Simulation summary

With r²SCAN, we obtain for O-site S in hexagonal germania (net charge 0 e) an avg. Bader charge (2 Ge sites, 2.2 Å from defect center) of 2.26 e, an avg. Bader charge (3 O sites, 3.0 Å from defect center) of -1.26 e, an avg. Bader charge (3 O sites, 3.1 Å from defect center) of -1.26 e, a Q_Ge (Bader, single atom at r = 3.1 Å from the defect centre) of 2.52 e, an avg. Bader charge (2 O sites, 3.2 Å from defect center) of -1.25 e and an avg. Bader charge (3 O sites, 3.4 Å from defect center) of -1.25 e.